Cu5Sc5O13 (space group P1, #1), (100) facet, terminated by Cu over O, from the bulk band edges / r2SCAN meta-GGA / electron affinity χ 4.88 eV
C18H12F4MnN2O6 (space group P-1), (10-1) surface, ending in H (out of CH) over HO2F (out of CH2O2F), F (out of CNF), C and 2 C, from the bulk band edges / HSE06 hybrid DFT / electron affinity χ 3.65 eV
Pr(HF)(BF4)2F (space group P21/m, #11), (001) facet, terminated by half a plane of F over F, from the bulk band edges / r2SCAN meta-GGA (remark: 4f levels left out) / electron affinity χ 2.78 eV
CsBi2Br7 (space group P-1), (011) surface, ending in 2 Br over CsBr, from the bulk band edges / r2SCAN+rVV10 / electron affinity χ 3.66 eV
SmTiO3Cl (space group C2/m), (010) surface, ending in SmTiO3Cl over SmTiO3Cl, from the bulk band edges / r2SCAN meta-GGA (remark: 4f levels left out) / electron affinity χ 3.19 eV
VRuAs (space group F-43m, #216), (111) facet, terminated by V over Ru, from the bulk band edges / HSE06 hybrid DFT / electron affinity χ 3.27 eV
RbNdW2O8 (space group C2/c, #15), (110) facet, terminated by O over 2 O, from the bulk band edges / r2SCAN meta-GGA (remark: 4f levels left out) / electron affinity χ 3.30 eV
Sc2Te3 (space group Immm), (001) surface, ending in half a plane of Te over Sc, from the bulk band edges / r2SCAN+rVV10 / electron affinity χ 5.19 eV
In4GeSb2Te (space group I-42m, #121), (001) facet, terminated by half a plane of Sb over 2 In, from the bulk band edges / HSE06 hybrid DFT / electron affinity χ 4.55 eV
InAlO3 (space group P63/mmc, #194), (10-10) facet, terminated by AlO2 over In2O2, from the bulk band edges / HSE06 hybrid DFT / electron affinity χ 2.90 eV
Sr8Bi4OF2 (space group I4/mmm, #139), (001) facet, terminated by Sr over Bi, from the bulk band edges / HSE06 hybrid DFT / electron affinity χ 1.74 eV
La2ZnIrO6 (space group P21/c), (010) surface, ending in 2 O over La, from the bulk band edges / HSE06 hybrid DFT / electron affinity χ 4.11 eV
RbSO2F (space group P21/m), (001) surface, ending in F over S, from the bulk band edges / r2SCAN meta-GGA / electron affinity χ 1.86 eV
Ba2Ag2NiO2Se2 (space group I4/mmm, #139), (001) facet, terminated by half a plane of Ag over Se, from the bulk band edges / r2SCAN meta-GGA / electron affinity χ 4.72 eV
RbCrV2O7 (space group P2/c, #13), (100) facet, terminated by half a plane of Rb over O, from the bulk band edges / r2SCAN+U / electron affinity χ 2.08 eV
PdSeO3 (space group P21/m, #11), (100) facet, terminated by Se over 3 O, from the bulk band edges / r2SCAN+rVV10 / electron affinity χ 3.39 eV